Calculations on ordered WS<sub>1.5</sub>Te<sub>0.5</sub> (Pm) with r2SCAN+D3(BJ) yield a highest phonon frequency at q = 0 for the cell used in the calculation of 417.9 cm⁻¹.

With HSE06 hybrid DFT, we obtain for AgHg<sub>2</sub>BSe<sub>3</sub>S (Pmn2<sub>1</sub>) a highest phonon frequency at q = 0 for the cell used in the calculation of 654.4 cm⁻¹ and a mixing energy relative to AgHg<sub>2</sub>BS<sub>4</sub> and AgHg<sub>2</sub>BSe<sub>4</sub> in the Pmn21 structure of -5.044 meV per atom.

With r2SCAN meta-GGA, we obtain for wurtzite BAs a highest phonon frequency at q = 0 for the cell used in the calculation of 718.5 cm⁻¹.

With PET-MAD-S 1.6+D3(BJ) (machine-learned potential), we obtain for CdI2-type CaI2 (P-3m1) a highest phonon frequency at q = 0 for the cell used in the calculation of 206.8 cm⁻¹.

Calculations on H<sub>2</sub>BiSbS<sub>4</sub> (Cm) with vdW-DF3-opt1 yield a highest phonon frequency at q = 0 for the cell used in the calculation of 2474 cm⁻¹.

With SevenNet-l3i5 (machine-learned potential), we obtain for YRuCoB<sub>2</sub> (I-4m2) a highest phonon frequency at q = 0 for the cell used in the calculation of 573.8 cm⁻¹.

Calculations on Pb4Br4I3Cl (Cm) with r2SCAN+rVV10 yield a highest phonon frequency at q = 0 for the cell used in the calculation of 152.4 cm⁻¹.

With r2SCAN+rVV10, we obtain for WMoTe<sub>3</sub>Se (Cm) a highest phonon frequency at q = 0 for the cell used in the calculation of 318.4 cm⁻¹.

Calculations on ordered Si<sub>0.5</sub>Ge<sub>0.5</sub> (Iba2) with PET-OMat-S (machine-learned potential) yield a highest phonon frequency at q = 0 for the cell used in the calculation of 412.7 cm⁻¹ and an enthalpy of mixing ΔH<sub>mix</sub> with respect to pure Ia-3 silicon and Ia-3 germanium of 31.59 meV per atom.

With rigid-ion Morse (force field), we obtain for SrSnO<sub>3</sub> (Cmcm) a highest phonon frequency at q = 0 for the cell used in the calculation of 751.3 cm⁻¹.

Calculations on A15 Mo<sub>3</sub>Ga (Pm-3n) with r2SCAN meta-GGA yield a highest phonon frequency at q = 0 for the cell used in the calculation of 282.1 cm⁻¹, an isotropic Poisson ratio (VRH) of 0.279, a polycrystalline P-wave velocity of 6.486 km/s, a polycrystalline transverse sound velocity of 3.589 km/s and a Debye temperature (elastic) of 481.6 K.

With r2SCAN meta-GGA, we obtain for Cs2WO2S2 (C2/c) a highest phonon frequency at q = 0 for the cell used in the calculation of 902.8 cm⁻¹.